crystal, space group, case, functional, remark, result, measured
CuHf2Bi3, P-4m2, -, vdW-DF-cx, -, formation energy per atom -0.05 eV per atom, -
LaRhGa, Amm2, -, r2SCAN+SOC, -, electronic DOS in a window of about ±0.4 eV centered on the Fermi energy 0.662 states/eV per atom, -
CdZn3O4, Amm2, -, SevenNet-0 (machine-learned potential), -, lowest Γ-point phonon frequency excluding acoustic modes (imaginary reported as negative) 43.19 1/cm, -
Ti3W5, Im-3m, -, r²SCAN, -, mass density 13.96 g/cm3; average nearest-neighbor distance ⟨dNN⟩ 2.738 Å; unit-cell parameter a 6.323 Å; average nearest-neighbor distance at the 8-coordinate Ti site 2.738 Å, -
CdZr3N, Pmmm, constrained to the MgZr3N lattice, HSE06, -, electronic DOS in a window of about ±0.2 eV centered on the Fermi energy 0.414 states/eV per atom, -
LaScCu2O2Te2, P4mm, -, r²SCAN, -, cell volume per atom 18.7 Å³/atom, -
Ge3Si5, P-43m, -, PBEsol, -, cell volume per atom 20.9 Å³/atom, -
Cu2Ga2Se2TeS, C2, -, r²SCAN, -, hole effective mass mh* harmonically averaged over directions 0.254 m0; highest phonon frequency at q = 0 for the cell used in the calculation 319.0 1/cm; energy relative to the composition-weighted average of CuGaSeTe and CuGaSeS in their I212121 forms 4.606 meV per atom, -
LiCrSe2, R3m, -, r²SCAN, -, mass density 4.473 g/cm3; average nearest-neighbor distance ⟨dNN⟩ 2.529 Å; unit-cell parameter a 3.709 Å; c 20.28 Å; average nearest-neighbor distance at the 5-coordinate Li site 2.642 Å, -
Fe2Pd3Au, P4/mmm, -, EAM (force field), -, C44 74.47 GPa; Poisson's ratio (Hill) 0.381; longitudinal wave velocity of the polycrystalline aggregate 4.318 km/s; shear sound speed (polycrystalline) 1.894 km/s; Debye temperature from elastic constants 263.3 K, -
GeSiO4, Cmmm, +4.5% [001]/[100] shear strain, PBEsol, without LO-TO splitting, highest phonon wavenumber at q = 0 (without LO–TO splitting) 875 1/cm, -
NbPd3Zn2, P4/mmm, -, MACE-MPA-0 (machine-learned potential), -, cell volume per atom 15.1 Å³/atom, -
tetragonal SrHfO3, I4/mcm, "+1.5% biaxial strain in the (110) plane, other dimensions held", LDA, -, computed bandgap 3.84 eV, "unstrained SrHfO3 (cubic perovskite, Pm-3m): band gap 6.1 eV"
ScHf2Ir3, P4/mmm, -, PET-OMAD-S (machine-learned potential), -, lowest Γ-point phonon frequency excluding acoustic modes (imaginary reported as negative) 59.75 1/cm, -
Nb4N2SnS, P-6m2, -, PET-OMat-S (machine-learned potential), -, C44 83.73 GPa; Poisson's ratio (Hill) 0.319; longitudinal wave velocity of the polycrystalline aggregate 5.441 km/s; shear sound speed (polycrystalline) 2.807 km/s; Debye temperature from elastic constants 380.4 K, -
In5N4P, R3m, uniaxially strained by -0.75% along [0001], r²SCAN, -, ⟨ε⊥⟩ 0.198 %, -
InAl3Sb2As2, Cm, +0.8% biaxial strain in the (010) plane, PBEsol, -, E_strained − E_unstrained 1.186 meV per atom; half-trace of the in-plane stress tensor (compression negative) 0.887 GPa, -
Hg5MgSe2Te4, P3m1, -, r²SCAN, -, cell volume per atom 33.2 Å³/atom, -
V2Ir3Ga, P4/mmm, -, r²SCAN, without LO-TO splitting, highest phonon wavenumber at q = 0 (without LO–TO splitting) 320 1/cm, -
Cs2PdH2, I4/mmm, -, TM, -, cell volume per atom 25.4 Å³/atom, -
Pb4Sn2SeTe5, P3m1, -, PBEsol, -, cell volume per atom 31.8 Å³/atom, -
FeRu3Ga12, Amm2, -, HSE06, without LO-TO splitting, highest phonon wavenumber at q = 0 (without LO–TO splitting) 329 1/cm, -
Nb4Ta3Mo2, P-3m1, -, LDA, -, electronic DOS in a window of about ±0.2 eV centered on the Fermi energy 1.035 states/eV per atom, -
CsAg2Cl2I, P2_1/m, -, PBEsol, without LO-TO splitting, highest phonon wavenumber at q = 0 (without LO–TO splitting) 219 1/cm, -